* Pb5Si4C3 (Pm), under 2 GPa: DFT-HSE06 mean density of states in a window of roughly ±0.4 eV centred on EF 0.187 states/eV per atom
* tin telluride SnTe2 (Pa-3): r2SCAN+rVV10 (remark: doubtful) mean density of states in a window of roughly ±0.4 eV centred on EF 0.527 states/eV per atom
* indium platinum silicide InPtSi (Pnma): TM mean density of states in a window of roughly ±0.4 eV centred on EF 0.307 states/eV per atom
* hafnium niobium vanadium nitride Hf2NbVN4 (Cm): HSEsol mean density of states in a window of roughly ±0.4 eV centred on EF 0.176 states/eV per atom
* nickel aluminum phosphide Ni12AlP3 (P4/mmm), under 3 GPa: HISS mean density of states in a window of roughly ±0.4 eV centred on EF 0.344 states/eV per atom
* intermetallic Pd12CuSn3 (P4/mmm): DFT-r2SCAN (remark: doubtful: the average over energy may be far from the value at the Fermi level itself, and can even change the other way) mean density of states in a window of roughly ±0.4 eV centred on EF 0.659 states/eV per atom
* intermetallic La3Co2Sn7 (Cmmm): DFT-r2SCAN mean density of states in a window of roughly ±0.4 eV centred on EF 0.578 states/eV per atom
* alpha-Ti3AlC2, +1.5% shear deformation between [1-100] and [0001]: DFT-HSE06 mean density of states in a window of roughly ±0.4 eV centred on EF 0.225 states/eV per atom, total energy per atom referenced to zero strain 1.224 meV per atom, τ 2.075 GPa
* Ta5VPt2 (P-4m2), no spin: WC mean density of states in a window of roughly ±0.4 eV centred on EF 1.054 states/eV per atom
* intermetallic Hf2ZrCo9 (R-3m): rMS-RPBEl mean density of states in a window of roughly ±0.4 eV centred on EF 1.424 states/eV per atom
* Nb2VPt (P42/mmc), spins alternating (100) planes: HSEsol mean density of states in a window of roughly ±0.4 eV centred on EF 0.543 states/eV per atom, highest spin magnetic moment among all atomic sites 0.969 μB
* Ta3In2Te6 (R32), on the lattice of Ta3In2Se6: DFT-r2SCAN (remark: doubtful: a control may not isolate what it is meant to, or may not be quite as described) mean density of states in a window of roughly ±0.4 eV centred on EF 0.439 states/eV per atom
* FeNbF6 (Fm-3m), spins ferromagnetic: DFT (LDA) mean density of states in a window of roughly ±0.4 eV centred on EF 0.569 states/eV per atom, near-EF spin polarization -89.57 %, highest spin magnetic moment among all atomic sites 3.543 μB
* tungsten cobalt nickel silicide W2Co3NiSi6 (R3m): mBEEF mean density of states in a window of roughly ±0.4 eV centred on EF 0.450 states/eV per atom
* titanium aluminum nitride TiAlN2 (Pmmn): DFT-HSE06 mean density of states in a window of roughly ±0.4 eV centred on EF 0.236 states/eV per atom
* CaMn7O12 (Im-3): DFT-r2SCAN (remark: not the ground state) mean density of states in a window of roughly ±0.4 eV centred on EF 0.149 states/eV per atom, near-EF spin polarization 99.91 %, highest spin magnetic moment among all atomic sites 3.858 μB